| Formula | Space group | Case | Functional | Mean density of states in a window of roughly ±0.2 eV centred on E_F [states/eV per atom] | avg. Fermi velocity v_F [10⁵ m/s] |
|---|---|---|---|---|---|
| RuIrSi2 | P4/mmm | on the lattice of RuCoSi2 | AM05 | 0.589 | 3.813 |